Computed values

rev-vdW-DF2 predicts that atomic O on the Cu(111) surface (the most weakly bound atom of an adsorbed layer of 9.9 O atoms/nm² (5 per cell), with the others left on the surface, most stable site) (remark: the layer reconstructs the surface, and other reconstructions may be lower; metastable, as a structure with a displaced host atom lies over 1 eV lower) has an O height above the topmost atoms of the clean surface of 1.07 Å, an O–Cu nearest-neighbour distance of 1.83 Å, a distance d_O–O to the nearest neighbouring O of the overlayer of 2.54 Å and a net charge on oxygen (Bader partitioning) of -0.84 e.